First-principles data

Calculations on an O atom (bonded to 1 In, 2 Ga and 1 Zn; 3.89 Å from the defect) at interstitial H (charge -1; as H on metal; nearest metals Ga at 1.8 Å, In at 2.0 Å, Ga at 2.9 Å, In at 2.9 Å and In at 3.0 Å) in InGaZnO4 in the amorphous state with r²SCAN (remark: not checked against measurements; a learned potential made the glass; usually not the lowest form at this charge; without the cell's charged background, about 0.2 eV higher per unit of positive charge; with the core hole its sign may differ) yield an initial-state O 1s binding energy relative to the average for oxygen in the defect-free film of 0.51 eV and an O 1s binding energy shift without final-state effects, relative to the same atom in the absence of the defect of -0.01 eV.